DFT results

Compound, Space group, Theory, Magnetic moment [μB per atom]
CuCsSO4, F-43m, DFT (r2SCAN), 0.00
Fe5O5F3, P1, r2SCAN+U, 1.00
ThBi2O4F2, I4/mmm, DFT (r2SCAN), 0.00
Fe4CaSrAs4, Cmmm, DFT (r2SCAN), 0.00
Ir2ZrMg, Fm-3m, DFT (r2SCAN), 0.00
AuHgSBr, Pnma, r2SCAN+rVV10, 0.00
WAgCs2Cl6, Fm-3m, r2SCAN+rVV10, 0.00
Co2Ca, P63/mmc, DFT-PBE, 0.85
ZrBrCl, R3m, r2SCAN+rVV10, 0.00
MnLiO, I4/mmm, DFT-PBE, 0.00
SnF4, Fdd2, r2SCAN+rVV10, 0.00
FeCsF4, I41/a, DFT (r2SCAN), 0.00